crystal & method & distance to the nearest Se atom (at its lowest site) [Å] & height above the clean surface's outermost atom (at its lowest site) [Å] & Bader charge (at its lowest site) [e] & magnitude of its Hirshfeld spin moment (at its lowest site) [μB] \\
\hline
isolated Ti atom on a WSe2 monolayer under 1.5% in-plane biaxial tensile strain & r²SCAN+rVV10 & 2.54 & 1.64 & 0.84 & 2.56 \\